Si–Si bond oxidation in SiH2F-SiH3 (Si cluster model) by aqueous HO2⁻, stepwise oxidation mechanism, 3 additional explicit waters, etchant concentration 1 mol/L; ωB97M-V/C-PCM//B3LYP-D4 (remark: this method missed its lab check; no saddle was found, so a constrained structure stands in for it; in ωB97M-V/SMD it lies below a neighboring minimum, so is no barrier from that side); G(TS1) − G(separated reactants) for Si–O formation at 25 °C: 13.1 kJ/mol
H3O⁺-assisted HF attack on SiH3–OSiH3 (molecular model of hydrogen silsesquioxane) in water with cleavage of the Si–O bond, 3 extra explicit H2O, [preassociated etchant] = 1 M, associative mechanism; ωB97M-V/SMD//B3LYP-D4 (remark: this method missed its lab check; in ωB97M-V/SMD it lies below a neighboring minimum, so is no barrier from that side); ΔG‡(TS1) relative to separated reactants (Si–F formation + 2 H transfers, 25 °C): 55.0 kJ/mol; relative Gibbs energy of TS2 (hydrogen transfer, 25 °C, separated reactants as zero): 49.2 kJ/mol
the aqueous cleavage of the Si-O bond of Si(OH)3-OB(OH)3⁻ (a cluster model of borosilicate glass) by water, 3 further explicit waters, in pure water, associative path; ωB97M-V/C-PCM//B3LYP-D4 (remark: this method missed its lab check; in ωB97M-V/SMD it lies below a neighboring minimum, so is no barrier from that side); activation free energy ΔG‡ from the isolated reactants to TS1 at 25 °C (H transfer with formation of the Si-O bond): 63.9 kJ/mol
hydrolysis of the Si–H bond of the silicon cluster model Si(SiH3)2(OH)-H in water, associative route in pure H₂O, 3 explicit waters in addition to the reactants; ωB97M-V/SMD//B3LYP-D4 (remark: this method missed its lab check; in ωB97M-V/SMD it lies below a neighboring minimum, so is no barrier from that side); ΔG‡(TS1) relative to separated reactants (Si–O formation + 2 H transfers, 25 °C): 91.0 kJ/mol
the aqueous cleavage of the Si-O bond of SiF3-OSiH3 (a cluster model of SiO2) by H3PO4, 3 further explicit waters, etchant at 1 mol/L, associative path; r2SCAN-D4/SMD//B3LYP-D4 (remark: this method missed its lab check; in ωB97M-V/SMD it lies below a neighboring minimum, so is no barrier from that side); G(TS1) − G(separated reactants) for Si–O formation at 25 °C: 19.9 kJ/mol; TS3 free energy referenced to the free reactants (H transfer, 25 °C): 7.4 kJ/mol
aqueous oxidation of the Si-Si bond of SiH-Si across the dimer of a nine-atom cage cut from Si(100) and capped with H (a cluster model of silicon) by H2O2, stepwise oxidation mechanism, 3 additional explicit waters, etchant concentration 1 mol/L; ωB97M-V/C-PCM//B3LYP-D4 (remark: this method missed its lab check; in ωB97M-V/SMD it lies below a neighboring minimum, so is no barrier from that side); ΔG‡(TS1) relative to separated reactants (Si–O formation + 2 H transfers, 25 °C): 114.4 kJ/mol
Ge-Si bond breaking by H2O in the water-solvated Ge(SiH3)(OH)2-SiH3 cluster model of SiGe, associative route in pure H₂O, 3 explicit waters in addition to the reactants; r2SCAN-D4/SMD//B3LYP-D4 (remark: this method missed its lab check; in ωB97M-V/SMD it lies below a neighboring minimum, so is no barrier from that side); ΔG‡(TS1) relative to separated reactants (Ge–O formation + 2 H transfers, 25 °C): 77.3 kJ/mol; free energy at 25 °C of the third activated complex (2 hydrogen transfers) with the separated reactants taken as zero: 126.2 kJ/mol
the aqueous oxidation of the In-As bond of In(OH)2(H2O)-AsH2 (a cluster model of InAs) by HO2⁻, 3 further explicit waters, etchant at 1 mol/L, multistep oxidation; ωB97M-V/SMD//B3LYP-D4 (remark: this method missed its lab check; probably too high, as this functional overestimates saddles with a long O-O bond; includes the metal's uptake of water; the metal may hold too few waters); Gibbs energy of the first transition state relative to the separated reactants (As-O forms and O-O breaks, 25 °C): 78.6 kJ/mol
aqueous cleavage of the Si-O bond of Si(CH3)2-O in the ring Si(CH3)2O(SiH2O)2 (a cluster model of a low-k organosilicate) by HF, associative attack at 1 molar etchant, with 3 more water molecules included explicitly; r2SCAN-D4/SMD//B3LYP-D4 (remark: this method missed its lab check; in ωB97M-V/SMD it lies below a neighboring minimum, so is no barrier from that side); ΔG‡(TS1) relative to separated reactants (Si–F formation + 2 H transfers, 25 °C): 75.5 kJ/mol; ΔG(TS2, Si–O cleavage + 2 H transfers) vs. separated reactants at 25 °C: 78.9 kJ/mol
wet-etch step in which aqueous F⁻ breaks the Ge-Si bond of the SiGe cluster model GeH(SiH3)(OH)-SiH3, direct mechanism with no adduct intermediate, 3 additional explicit waters, etchant concentration 1 mol/L; ωB97M-V/SMD//B3LYP-D4 (remark: this method missed its lab check; no saddle was found, so a constrained structure stands in for it); G_rel of the first TS (Ge-F forming, Ge-Si breaking) at 25 °C, referenced to the free reactants: 135.4 kJ/mol
H3PO4-facilitated reaction of water with Si(OH)3-SiH3 (a silicon cluster model) that breaks the Si–Si bond in aqueous solution, associative attack at 1 molar etchant, with 3 more water molecules included explicitly; PBE0-D3(BJ)/SMD//B3LYP-D4 (remark: this method missed its lab check; in ωB97M-V/SMD it lies below a neighboring minimum, so is no barrier from that side); G(TS1) − G(separated reactants) for Si–O formation at 25 °C: 69.5 kJ/mol
the aqueous cleavage of the Si-N bond of Si(NHSiH3)2(OH)-NHSiH3 (a cluster model of silicon nitride) by H3PO4, 3 further explicit waters, etchant at 1 mol/L, associative path; ωB97M-V/SMD//B3LYP-D4 (remark: this method missed its lab check; the vibrations don't confirm a saddle); G(TS1) − G(separated reactants) for Si–O formation at 25 °C: 43.0 kJ/mol
the aqueous oxidation of the Si-H bond of SiH(GeH3)F-H (a cluster model of SiGe) by HO2⁻, 3 further explicit waters, etchant at 1 mol/L, multistep oxidation; ωB97M-V/C-PCM//B3LYP-D4 (remark: this method missed its lab check; no saddle was found, so a constrained structure stands in for it; in ωB97M-V/SMD it lies below a neighboring minimum, so is no barrier from that side); G(TS1) − G(separated reactants) for Si–O formation at 25 °C: 29.1 kJ/mol
the aqueous cleavage of the Ge-Ge bond of Ge(OGeH3)3-GeH3 (a cluster model of germanium under its native oxide) by water, 3 further explicit waters, in pure water, associative path; ωB97M-V/C-PCM//B3LYP-D4 (remark: this method missed its lab check; in ωB97M-V/SMD it lies below a neighboring minimum, so is no barrier from that side); ΔG‡(TS1) relative to separated reactants (Ge–O formation + 2 H transfers, 25 °C): 89.5 kJ/mol
Ge–H oxidation in Ge(SiH3)2F–H (SiGe model cluster) by HO2⁻(aq), stepwise oxidation mechanism, 3 additional explicit waters, etchant concentration 1 mol/L; PBE0-D3(BJ)/SMD//B3LYP-D4 (remark: this method missed its lab check; no saddle was found, so a constrained structure stands in for it); G(TS1) − G(separated reactants) for Ge–O formation at 25 °C: 17.5 kJ/mol
aqueous cleavage of the Si-H bond of SiH-H on an edge of a ten-atom cage cut from silicon and capped with H, as on a (100) face (a cluster model of silicon) by HF2⁻, associative attack at 1 molar etchant, with 3 more water molecules included explicitly; ωB97M-V/SMD//B3LYP-D4 (remark: this method missed its lab check; a structure keeps a stray imaginary mode; the vibrations don't confirm a saddle); G(TS1) − G(separated reactants) for Si–F formation at 25 °C: 96.2 kJ/mol